Calculated properties

At the DFT-r2SCAN level, Er₂Pt₉Ga₃ in No. 63 shows a V/N of 16.5 A^3/atom. According to DFT (LDA), Mg₃BeAl₄Si₄C₉ in No. 63 has a modulus of elasticity in shear of 128 GPa and an E-modulus of 308 GPa. According to DFT-r2SCAN, a (211)-oriented surface of ScHfOs₂ in No. 225 has a surface energy per unit area of 2.80 J m⁻². According to DFT-r2SCAN, Sr4AlTi3O12 in Im-3m (remark: the magnetic order is undecided) has a max. atomic moment of 0.10 μB, a magnetization of 0.05 T, an absolute spin polarisation at the Fermi level of 58 % and an energy of the lowest non-ferromagnetic order relative to the ferromagnetic state of 1 meV per magnetic atom. At the r2SCAN+rVV10 level, As₂O₃ in No. 4 shows a calculated minimum vertical gap between the valence and conduction bands of 3.61 eV. Experiment gives As2O3 (monoclinic, P21/c) a band gap of 4.0 eV. At the r2SCAN+U level, NaNd2FeO6 in P21/c shows a theoretical density of 6.31 g/cm3 and an energy above the convex hull of competing phases of 13 meV per atom. At the DFT-r2SCAN level, Hf₃ZrN₄ in No. 194 shows a V/N of 11.7 A^3/atom. At the r2SCAN+rVV10 level, rock-salt YbS in Fm-3m shows a theoretical density of 8.08 g/cm3, a cohesive energy of the solid of 5.17 eV per atom and a density of states at the Fermi level of 0.524 per eV per atom. In the lab, it shows a density of 7.38 g/cm³ and a cohesive energy of 199.4 kcal/mol (mass spectrometry). At the DFT-r2SCAN level, Cs₂BaMgH₆ in No. 225 shows a r2SCAN electronic dielectric constant of 3.50. According to DFT-r2SCAN, TiTaAl₆ in No. 123 has a magnetization M of 0.00 μ_B/atom. At the r2SCAN+rVV10 level, Sb₂SeS₂ in No. 11 shows a magnetization M of 0.00 μ_B/atom. According to DFT-r2SCAN, KDyP₂O₇·2H₂O in No. 14 has an E_form of -2.25 eV per atom. According to DFT-r2SCAN, Li3Ti3Ta5Ir8Si8 in Pmm2 has a V/N of 15.5 A^3/atom. According to DFT-HSE06, PbZrO₄ in No. 13 has a calculated bandgap of 3.27 eV. According to DFT-r2SCAN, Nb₄Al₂C₃ in No. 194 has an E_form of -0.55 eV per atom. According to DFT-PBEsol, Sr₂Mo₆O(OH)₂S₅ in No. 11 has a theoretical density of 4.92 g/cm3, an energy above the convex hull of competing phases of 93 meV per atom and a density of states at the Fermi level of 0.04 per eV per atom. At the r2SCAN+D4 level, α-VTeO4 in P21/c (remark: the magnetic order is undecided) shows a magnetization M of 0.17 μ_B/atom. At the DFT-HSE06 level, Bi₇O₈(SO₄)₃ in No. 1 shows a calculated bandgap of 1.73 eV. At the DFT-PBEsol level, TaWTcC₂N in No. 38 shows a theoretical density of 13.60 g/cm3, an energy above the convex hull of competing phases of 74 meV per atom and a density of states at the Fermi level of 0.30 per eV per atom. According to DFT-HSE06, Ga₃Al₅O₁₂ in No. 74 has a theoretical density of 4.61 g/cm3 and an energy above the convex hull of competing phases of 3 meV per atom. According to DFT-r2SCAN, In₂AlAs₃ in No. 20 has a r2SCAN electronic dielectric constant of 10.51. According to DFT-r2SCAN, half-Heusler MgCuSb in No. 216 has an E_form of -0.34 eV per atom. According to DFT-r2SCAN, Rb₃Y₃Se₄S₂ in No. 63 has a V/N of 29.5 A^3/atom. At the r2SCAN+U level, BiFeO₄ in No. 65 shows a modulus of elasticity in shear of 81 GPa and an E-modulus of 211 GPa. At the DFT-r2SCAN level, CuSi2N3 in Cmc21 shows a magnetization M of 0.00 μ_B/atom. According to DFT-r2SCAN, Eu₆ClF₁₃ in No. 11 has a theoretical density of 6.63 g/cm3, an energy above the convex hull of competing phases of 29 meV per atom and a cohesive energy of the solid of 5.38 eV per atom. According to DFT-r2SCAN, B19 WIr in No. 51 has an E_form of -0.30 eV per atom. According to r2SCAN+rVV10, NaH₂S₃ in No. 1 has a V/N of 18.2 A^3/atom. At the DFT-r2SCAN level, a (110)-oriented surface of Ga₁₅PbSnSb₁₅ in No. 8 shows a surface energy per unit area of 0.56 J m⁻². According to DFT-r2SCAN, AcNi₂Sb₂ in No. 99 has a V/N of 23.3 A^3/atom. According to r2SCAN+rVV10, Hg₂Al₄SnSiAs₈ in No. 5 has a calculated bandgap of 1.10 eV. At the G0W0@r2SCAN (with r2SCAN's spin-orbit coupling added) level, Ge₂SeS in No. 160 shows a calculated Eg^dir (G0W0+SOC) of 0.69 eV and a smallest vertical gap minus band gap by single-shot GW including spin-orbit effects of 0.11 eV.